Calculated properties

Crystal; Space group; Method; Remark; E_mix (ref. NiZnAs and PdZnAs, both F-43m) [meV per atom]
cubic Zn4PdNi3As4; P-43m; LAK; doubtful: it includes the strain energy of another functional's geometry; -3.245